DFT results

Formula  Theory  Bulk modulus [GPa]
AlB2-type YB2  DFT (PBEsol)  173